When Mg2Rh3In (space group P4/mmm) is calculated with r2SCAN, the ε2^inter(3 eV) is 8.8 and the ε2^inter(5 eV) is 8.1. We ran r2SCAN on La2PdGa12 (space group P4/nbm) and found that its ε2^inter(3 eV) is 23 and its ε2^inter(5 eV) is 6.4.